PBEsol run on TiO2:Al (rutile, 2 Al_Ti + 1 V_O in 8 f.u.), most stable of the arrangements considered, (101) epilayer, 50% of the pseudomorphic strain on MoO2, symmetry P1, ideal rutile lattice directions (remark: the same calculation in r2SCAN+rVV10 missed its lab check; the cell is polar, so this may be a frozen ferroelectric's response; r2SCAN+rVV10 missed a lab check of how strain shifts anatase's soft mode; undoped rutile TiO2 comes out much too soft) finished: soft-mode frequency ωs in the a direction = 239 1/cm, soft-mode frequency along the b axis = 239 1/cm, polar soft-mode frequency ωSM along c = 124 1/cm, soft-mode share of the a-axis lattice permittivity = 0.11, relative contribution of the soft mode to the lattice dielectric constant along b = 0.10, soft-mode fraction of the ionic dielectric constant along c = 0.67
r2SCAN + transition-state theory with a kT/h prefactor run on trivalent silicon defect bonded to two Si atoms and one O atom near the interface of Al-doped HfO2/SiO2 on Si(001), 0.5 Å into the Si from interface 1, the upper (001) face of Si against SiO2, total charge 0, reaction: Si• + H2 → Si-H + H (remark: one path at one site in one model; the same calculation in HSE06 missed its lab check) finished: log10 of the ZPE-corrected forward rate constant in s⁻¹ at 125 °C = 3.2, log10 of the ZPE-corrected forward rate constant in s⁻¹ at 400 °C = 7.4
r2SCAN run on wurtzite Al0.67Sc0.33N with Y on 12.5% of the cation sites, stress-free, one quasi-random Al26Sc16Y6N48 cell finished: longitudinal sound velocity v33^D = 8.06 km/s
DD-r2SCAN run on zinc-blende boron nitride, vacancy-C pair (VN–CN), most stable configuration of each charge state (remark: not checked against measurements) finished: minimum principal component of the elastic dipole tensor, charge state +1, Fermi level at the valence band maximum (positive for expansion) = 6.5 eV, P2 (principal elastic dipole components ordered P1 ≤ P2 ≤ P3, positive = expansive), q = +1, EF = E_VBM = 9.3 eV, largest principal value of the elastic dipole tensor in charge state +1 with the Fermi level at the VBM (positive for lattice expansion) = 11.8 eV
PBEsol ΔSCF on r2SCAN geometries run on diamond cubic Si (space group Fd-3m), Se on Si's site next to interstitial O, charge +2, atom: O with 2 Si at 1.60 to 1.64 Å, part of the defect (remark: such values missed their lab check; one k-point can split like atoms by about 0.3 eV) finished: O 1s BE shift referenced to the O_i defect with charge 0 = 0.91 eV
RPBE//rev-vdW-DF2 run on elementary step NH2* + O* → NH* + OH* on C49-phase TiSi2(021) with Si termination (axis order a < c < b) finished: reaction barrier referenced to the separately adsorbed reactants = 0.81 eV
DD-r2SCAN run on monoclinic HfO2 (space group P21/c), Cu on Hf's site, net spin 1 μB at charge 0 and 2 μB at charge -1, in a metastable form at charge -1 (remark: the same atoms are lower as another defect; such values missed their lab check) finished: vertical emission energy for radiative capture of an electron by the defect in charge state 0 = 3.86 eV, vertical photoionization energy for electron emission from charge state -1 = 6.20 eV
PBEsol on r2SCAN+rVV10 geometries run on m-Hf0.5Zr0.5O2 (-101) slab in vacuum (P21/c, 8 cation layers), alternating Hf and Zr planes, 3 H2O adsorbed per 35 Å² cell on each surface (remark: not checked against measurements; sensitive to the arrangement of H) finished: magnitude of the vacuum-level step across the film = 0.00 eV
r2SCAN run on B3 aluminum arsenide, vacancy-C pair (VAs–CAs), most stable configuration of each charge state (remark: the pair may not be bound; not checked against measurements) finished: minimum principal component of the elastic dipole tensor, charge state -2, Fermi level at the valence band maximum (positive for expansion) = -28.6 eV, P2 (principal elastic dipole components ordered P1 ≤ P2 ≤ P3, positive = expansive), q = -2, EF = E_VBM = -27.1 eV, largest principal value of the elastic dipole tensor in charge state -2 with the Fermi level at the VBM (positive for lattice expansion) = -13.6 eV
HSE06 on r2SCAN geometries run on amorphous InZnO_x (In/Zn = 2/1), In atom (neighbours O at 2.13, 2.13, 2.14, 2.17 and 2.22 Å; nearest metal In at 3.19 Å; 2.17 Å from the defect) at an O vacancy (charge +1; the missing O was bonded to 3 In; nearest metals In at 1.9 Å, In at 2.1 Å, In at 2.2 Å, Zn at 3.5 Å and Zn at 3.6 Å) (remark: not checked against measurements; a learned potential made the glass; the structure isn't a minimum in HSE06; it may ionize in a larger cell; this method's Ga and In couplings were 30 to 70% too small in two measured radicals; the isotropic part lacks core polarization; this form is never the stable one in HSE06) finished: isotropic part of the ¹¹⁵In hyperfine tensor = 318 MHz, weakest principal hyperfine coupling to the indium-115 nucleus = 304 MHz, principal hyperfine parameter Aii of ¹¹⁵In (second largest in magnitude) = 307 MHz, principal hyperfine parameter Aii of ¹¹⁵In (largest in magnitude) = 343 MHz
ωB97M-V//ωB97X-D3(BJ) run on gas-phase dissociation Pt(acac) → Pt + acac, acac: acetylacetonato (remark: not checked against measurements; a ground state's spin is unsure) finished: bond dissociation energy at 0 K = 2.80 eV
rev-vdW-DF2 run on otherwise H-covered 3C-SiC(001)-2×1, band of the Si-H stretch of SiH bonded to two C and Si (one mode per cell) at the reacting site after the step C2H2(g) → C2H2* (at the two atoms of one dimer (bare Si and bare Si)), simulation cell of 1.5 nm² (remark: the product may have lower forms) finished: avg. bond length (stretching bonds) = 1.505 Å
PBE0-D3(BJ)/SMD//B3LYP-D4 run on OH⁻-mediated Si–N bond breaking in the Si(NH2)2F-NHSiH3 cluster model of silicon nitride in water, plus 4 explicit H2O, etchant conc. 1 M, proceeding associatively on a path other than the lowest found (remark: this method missed its lab check; ωB97M-V's Si-N barriers are far below those from measured etch rates) finished: activation free energy at 25 °C (largest rise from the reactants or any earlier minimum) = 56.8 kJ mol⁻¹
B2GP-PLYP-D3(BJ)//ωB97X-D3(BJ) run on the gas-phase dissociative ionization e⁻ + TiO → Ti⁺ + O + 2 e⁻ (remark: not checked against measurements) finished: 0 K thermochemical threshold energy = 13.67 eV
HSE06 on r2SCAN+rVV10 geometries run on polar o-phase HfO2 with Si replacing 12.5% of the cations plane by plane, in adjacent cation planes normal to its a axis, variable-cell relaxation to zero stress, Hf28Si4O64 supercell (remark: not checked against measurements) finished: calculated band-gap energy (counting any defect levels) = 5.74 eV
DD-r2SCAN run on theta-aluminum oxide, vacant O site (VO), most stable configuration of each charge state (remark: not checked against measurements) finished: lowest eigenvalue of the elastic dipole tensor in charge state 0 (positive for lattice expansion) = -6.1 eV, second-largest principal component of the elastic dipole tensor for charge state 0 (positive if the defect expands the lattice) = -1.3 eV, largest eigenvalue of the defect force-dipole tensor at charge 0 (positive when the defect expands the lattice) = -0.4 eV
PBEsol run on amorphous SiO2 with 4.1 OH per nm², band of the O-H stretch of hydrogen-bonded OH bonded to Si (the 3rd highest in wavenumber of 3 such; one mode per cell) at the reacting site before the step O-H* + SiMe3Cl → O-SiMe3* + HCl, 1.5 nm² cell (remark: such values missed their lab check in r2SCAN+rVV10; one small patch, and a learned potential made the glass) finished: harmonic frequency ω = 3268 1/cm
optB88-vdW//rev-vdW-DF2 run on dissociation of adsorbed CHC into adsorbed C2 and H on CN-precovered Ru(0001) (3.9 CN per nm²), A = 1.02 nm² (remark: not checked against measurements) finished: energy of reaction with all species adsorbed separately = 0.79 eV
r2SCAN+rVV10 run on Al-doped rocksalt Ga0.75Sc0.25N with 25% of the cation sites substituted, cell and ions relaxed to zero stress, single Ga24Sc12Al12N48 SQS cell finished: N effective coordination number = 5.9, mean bond length around N = 2.117 Å
HSE06 on r2SCAN geometries run on amorphous GaZnO_x (Ga/Zn = 1/2), O atom (bonded to 4 Zn at 1.93 to 2.27 Å), pristine structure from quench run 1 (remark: such values missed their lab check; a learned potential made the glass) finished: ¹⁷O quadrupolar coupling constant C_Q = 5.24 MHz
rev-vdW-DF2 run on NO adlayer on the N/Ti-terminated TiN(100) surface, A = 1.07 nm² finished: work function at a coverage of 16.8 per nm² = 6.20 eV, adsorbate Bader charge, averaged over the adlayer, at 16.8 adsorbates/nm² = -0.37 e
ωB97M(2) with measured sublimation enthalpies and rev-vdW-DF2's formation energy of the solid run on the reaction 2 Ni(dmap)2(g) + 2 SiCl4(g) → Ni2Si(s) + 2 CH3N(CH3)CH2C(CH3)O(g) + 2 CH3NCH2(g) + SiCl2(g) + 3 C2H2(g) + 6 HCl(g) + 2 H2O(g), dmap: 1-dimethylamino-2-propoxide (remark: the same calculation in ωB97M-V missed its lab check) finished: ΔrH(298 K) = 15.59 eV
PBEsol on rescaled r2SCAN geometries run on CoSi2 (space group Fm-3m), free-standing 0.71 nm thick (100) film, 5 atomic layers, both faces Si-terminated, with 7.1 N atoms/nm² adsorbed in an ordered layer on the top face, 300 K, current along [011] (remark: not checked against measurements) finished: width-normalised ballistic conductance for a chemical potential shift of -0.2 eV = 4.83 G₀/nm, width-normalised ballistic conductance for a chemical potential shift of -0.1 eV = 4.54 G₀/nm, width-normalised ballistic conductance for a chemical potential shift of +0.1 eV = 4.59 G₀/nm, width-normalised ballistic conductance for a chemical potential shift of +0.2 eV = 4.72 G₀/nm
r2SCAN + a wind-force scattering model run on Ir (space group Fm-3m), jump of one solute W atom into a neighboring Ir vacancy, 2.72 Å jump with fractional vector 0, 0.5, 0.5 (remark: this method missed its lab check; its sign is often wrong in transition metals) finished: electromigration wind-force coefficient K, Z*_wind × ρ, with j parallel to the jump vector (negative = force in the direction of electron flow) = 163 uOhm cm